When the (001) surface of TiO2 (Pnma) (9.1 Å film) is calculated with Buckingham (force field), the γ_surf is 0.7 J/m². In experiments on TiO2 (rutile, P42/mnm), the mean surface energy is 2.2 J/m² (calorimetry). When O substituting for N (next to 3 Si) in Ge3Si3N8 (P-6) (1 in 16) is calculated with SevenNet-l3i5 (machine-learned potential), the ΔE_sub is -1.2 eV. When rhombohedral ScFeCl6 (R3, rhombohedral) is calculated with DFT (LDA) (remark: doubtful), the harmonic average of the effective mass of holes over crystal directions is 3.429 mₑ. When a two-dimensional crystal of FeSe is calculated with DFT (LDA) (remark: doubtful), the electron work function is 4.6 eV. We ran PW91 on the trigonal ZrV2CN2(11-20) surface (P3m1, trigonal) (7.6 Å film) (remark: doubtful: it includes the strain energy of another functional's geometry) and found that its γ_surf is 2.2 J/m². We ran DFT-PBEsol on the CuPt-type In0.5Al0.5P(11-20) surface (6.1 Å film) (remark: doubtful: it includes the strain energy of another functional's geometry) and found that its γ_surf is 0.8 J/m². When the orthorhombic TaIrSi(0 1 0) surface (Pnma, orthorhombic) (5.7 Å film) is calculated with DFT-PBEsol, the density of electronic states g(E) within roughly 0.2 eV on either side of the Fermi level is 0.685 states/eV per atom. When the (100) surface of NbSiAs (P4/nmm) (6.9 Å film) is calculated with DFT-PBE (remark: doubtful: it includes the strain energy of another functional's geometry), the γ_surf is 1.8 J/m². When monoclinic NbMnGe4 (C2/m, monoclinic) is calculated with DFT-PBE, the unit cell dimension a is 9.006 angstrom, the b lattice parameter is 3.383 angstrom, the cell parameter along the c axis is 6.552 angstrom, the crystal density is 7.822 g/cm^3, the ⟨dNN⟩ is 2.670 angstrom and the β angle of the conventional unit cell is 111.2 °. We ran DFT-PBEsol on orthorhombic PtPd5Si3 (Amm2, orthorhombic) and found that its density of electronic states g(E) within roughly 0.4 eV on either side of the Fermi level is 0.215 states/eV per atom. When a thin (100)-oriented layer of CaPd2As2 (about 9 Å thick (on the ordered crystal's own axes), with Si for the outermost As) is calculated with DFT-r2SCAN (remark: doubtful), the density of electronic states g(E) within roughly 0.2 eV on either side of the Fermi level is 0.559 states/eV per atom. When the FeB-type YNi(0 1 0) surface (8.1 Å film) is calculated with DFT-PBEsol, the ⟨dNN⟩ is 2.545 angstrom, the extent of the slab's atomic coordinates along the surface normal is 6.008 angstrom and the minimum nearest-neighbour distance is 2.349 angstrom. We ran PET-OMat-S+D3(BJ) (machine-learned potential) on a two-dimensional crystal of monoclinic In6Se5S (Cm, monoclinic) (2 layers) and found that its cleavage energy Ecl is 0.3 J/m². When trigonal PdTe2 (P-3m1, trigonal) is calculated with DFT-PBEsol, the formation energy per atom is -0.4 eV atom⁻¹. Measurements on it find a formation enthalpy of -75.75 kJ/mol, or -0.2617 eV/atom (298.15 K, solution calorimetry). When Sn3SiS8 (C2/m) is calculated with PBE+D3(BJ), the formation energy per atom is -0.6 eV atom⁻¹. When neutral F_{i} in cubic ordered Ga0.25Sc0.75N (P-43m, cubic) (32-atom cell, from the pure elements) is calculated with DFT-PBEsol, the defect formation enthalpy ΔHf is -1.5 eV.